DFT results

We ran HSE06 on r2SCAN geometries on an O atom (bonded to 1 In, 1 Ga and 2 Zn at 1.84 to 2.14 Å) in amorphous InGaZnO4 (quenched sample no. 6, free of defects) (remark: such values missed their lab check; a learned potential made the glass; the sign means little, as η is near 1) and found that its C_Q(¹⁷O) is 2.52 MHz.